Calculated properties

With PBE, we obtain for Ge substituting for N (next to 2 Sc and 4 Y) in YSc₃InN₅ [I4mm] (1 in 25) (remark: doubtful: it includes the strain energy of another functional's geometry) a substitutional energy of 6.85 eV. With PBEsol, we obtain for Si substituting for Ga (site 1 of 3) in GaAlN₂ [Cm] (1 in 9) a substitutional energy of 0.55 eV. Calculations on the β-Si₃N₄ (0001) surface (7.3 Å film) with HSE06 yield a theoretical electronic band gap of 3.21 eV. In experiments on bulk Si3N4 (amorphous), the band gap is 5.0 eV (approximate value). Calculations on the SnGeO₄ (001) surface [P4̄2₁m] (12.2 Å film) with PBEsol yield an E_vac − E_VBM of 5.89 eV. Calculations on Zr substituting for Hf in HfTiGe₂ [Pmma] (12.5% Zr) with PBEsol yield a length of lattice vector a of 7.559 Å, a b-axis length of 3.797 Å, a unit-cell parameter c of 4.718 Å, an average bond length at the dopant site (12 nearest neighbors) of 2.917 Å and a change in average atomic volume of 0.114 %. Calculations on a neutral missing Cd atom in ScCdInO₄ [R3m] (49-atom cell) with r2SCAN yield a theoretical widest gap in the density of states around E_F of 1.540 eV and a theoretical ε(lowest unoccupied) − ε(highest occupied) of 0.114 eV. Calculations on a neutral Se-on-S antisite defect (site 2 of 3) in Pb₆S₅Se [P3̄m1] (36-atom cell, from the pure elements) with r2SCAN (remark: doubtful: it includes the strain energy of another functional's geometry) yield an energy of formation of 0.10 eV. Calculations on a free-standing 2D crystal of Sb₂Te₃ [Pnma] (2 layers) with r²SCAN+D4 yield an electron affinity (EA) of 4.05 eV.